DFT results

AgPS [Pnma, No. 62] | DD-RSH-CAM with spin-orbit coupling | computed bandgap difference (lowest direct − fundamental, DD-RSH-CAM): 0.15 eV
Zn3InGaO6 [R3m, No. 160] | DD-RSH-CAM with spin-orbit coupling | computed bandgap difference (lowest direct − fundamental, DD-RSH-CAM): 0.00 eV
Cu2AlBSe4 [I-4, No. 82] | DD-RSH-CAM with spin-orbit coupling | computed bandgap difference (lowest direct − fundamental, DD-RSH-CAM): 0.00 eV
BaY2O4 [Pnma, No. 62] | DD-RSH-CAM with spin-orbit coupling | computed bandgap difference (lowest direct − fundamental, DD-RSH-CAM): 0.00 eV
Mg6SiO8 [Fm-3m] | DD-RSH-CAM | computed bandgap difference (lowest direct − fundamental, DD-RSH-CAM): 0.02 eV
SbSe2 [C2/m] | DD-RSH-CAM with spin-orbit coupling | computed bandgap difference (lowest direct − fundamental, DD-RSH-CAM): 0.11 eV
Rb2TiW3O12 [R-3m] | DD-RSH-CAM with spin-orbit coupling | computed bandgap difference (lowest direct − fundamental, DD-RSH-CAM): 0.08 eV
BSe [R-3m] | DD-RSH-CAM with spin-orbit coupling | computed bandgap difference (lowest direct − fundamental, DD-RSH-CAM): 1.33 eV
BiB3O6 [Pca21] | DD-RSH-CAM with spin-orbit coupling | computed bandgap difference (lowest direct − fundamental, DD-RSH-CAM): 0.04 eV
LiBiS2 [R-3m, No. 166] | DD-RSH-CAM with spin-orbit coupling | computed bandgap difference (lowest direct − fundamental, DD-RSH-CAM): 0.00 eV
beta-Sr2SiO4 [P2_1/c, No. 14] | DD-RSH-CAM with spin-orbit coupling | computed bandgap difference (lowest direct − fundamental, DD-RSH-CAM): 0.04 eV
SrCdO2 [Pnma] | DD-RSH-CAM with spin-orbit coupling | computed bandgap difference (lowest direct − fundamental, DD-RSH-CAM): 0.09 eV
Ta2Mo2O11 [R-3m, No. 166] | DD-RSH-CAM with spin-orbit coupling | computed bandgap difference (lowest direct − fundamental, DD-RSH-CAM): 0.00 eV
Ba3Hf2O7 [I4/mmm, No. 139] | DD-RSH-CAM with spin-orbit coupling | computed bandgap difference (lowest direct − fundamental, DD-RSH-CAM): 0.11 eV
RbUO3Br [P2_1/m, No. 11] | DD-RSH-CAM with spin-orbit coupling | computed bandgap difference (lowest direct − fundamental, DD-RSH-CAM): 0.02 eV
CaLa4Si3O13 [P6_3, No. 173] | DD-RSH-CAM with spin-orbit coupling | computed bandgap difference (lowest direct − fundamental, DD-RSH-CAM): 0.00 eV
AgAl3As2Se2 [P-4m2] | DD-RSH-CAM with spin-orbit coupling | computed bandgap difference (lowest direct − fundamental, DD-RSH-CAM): 0.00 eV
La2Sb3O9H3 [Pnma, No. 62] | DD-RSH-CAM with spin-orbit coupling | computed bandgap difference (lowest direct − fundamental, DD-RSH-CAM): 0.01 eV
Be2Sn2As3P [C2, No. 5] | DD-RSH-CAM with spin-orbit coupling | computed bandgap difference (lowest direct − fundamental, DD-RSH-CAM): 0.15 eV
Bi2WO6 [C2/m, No. 12] | DD-RSH-CAM with spin-orbit coupling | computed bandgap difference (lowest direct − fundamental, DD-RSH-CAM): 0.18 eV
Sb8Se3S9 [P-1] | DD-RSH-CAM with spin-orbit coupling | computed bandgap difference (lowest direct − fundamental, DD-RSH-CAM): 0.11 eV
HfSnO4 [Cmmm] | DD-RSH-CAM with spin-orbit coupling | computed bandgap difference (lowest direct − fundamental, DD-RSH-CAM): 0.00 eV
cubic KTaO3 | DD-RSH-CAM with spin-orbit coupling | computed bandgap difference (lowest direct − fundamental, DD-RSH-CAM): 0.62 eV
hafnon (HfSiO4) | DD-RSH-CAM with spin-orbit coupling | computed bandgap difference (lowest direct − fundamental, DD-RSH-CAM): 0.41 eV